Ge3S2Se2Te2 (space group P3m1)
functional: r2SCAN+rVV10
mean atomic volume: 23.2 Å3/atom

SrAuO2 (space group C2/m, monoclinic)
functional: r2SCAN+D4
relative permittivity εr (electronic contribution, averaged over directions): 5.833
static refractive index n(0) averaged over directions: 2.415